Computed values

According to r²SCAN, HfMo2O8 [P213, no. 198] has a net moment of 0.00 μB per atom.